DFT results

RuVNb4 (P4/mmm, no. 123), (110) slab, 11.2 Å film by BEEF-vdW => work function φ 4.50 eV
ZnAg2GeS4 (Pmn21, no. 31), Hg substituting for Zn, 1 in 4 by r2SCAN+SOC (remark: doubtful: it includes the strain energy of another functional's geometry) => ΔE_sub 1.41 eV
In4NP3 (Pmm2, no. 25), neutral N on the P site (site 2 of 2), 32-atom cell by DFT (PBEsol) => theoretical electronic gap between occupied and empty levels 0.000 eV
beta-B2O3, P substituting for O (3-fold site), 1 in 18 by r2SCAN+D3(BJ)-ATM => net spin magnetisation per cell 1 μ_B, maximum spin magnetic moment on a single atom 0.318 μ_B
NbTa2N3 (Amm2, no. 38), O substituting for N (next to 6 Ta), 16.7% O by DFT-LDA => density of states N(E) averaged over approximately E_F ± 0.4 eV 0.292 states/eV per atom
Ga4PtIr3Sr2 (P-4m2, no. 115), Li substituting for Ga (site 1 of 3), 1 in 16 by DFT (r2SCAN) => ΔE_sub 1.07 eV
Ag4Y3Mg (P4/mmm, no. 123), neutral Mg vacancy, 32-atom cell, from the pure elements by hybrid DFT (HSE06) (remark: doubtful: it includes the strain energy of another functional's geometry) => formation enthalpy 1.85 eV
CoPtNi2 (I-4m2), (100) surface, 9.0 Å film by DFT (r2SCAN) => average nearest-neighbor distance 2.510 Å, film thickness t from the outermost nuclear positions 7.268 Å, min. internuclear distance 2.473 Å
YbAl2Ge2, (0001) film, about 14 Å thick, with Cd for the outermost Al by DFT (PBEsol) => average nearest-neighbor distance 2.615 Å, thickness between the outermost atoms 11.84 Å, nearest-neighbour distance from a substitution site to the rest of the slab 2.551 Å
famatinite Cu3SbS4 (I-42m), Pb substituting for Cu (site 2 of 2), 1 in 12 by DFT (PBEsol) => density of states N(E) averaged over approximately E_F ± 0.4 eV 0.403 states/eV per atom
IrAgCs2Cl6 (Fm-3m, no. 225), (110) slab, 7.1 Å film by sX-LDA => EA 4.65 eV
Cu4AgCa2As3 (P-4m2, no. 115) by DFT (PBEsol) => density of states N(E) averaged over approximately E_F ± 0.4 eV 0.305 states/eV per atom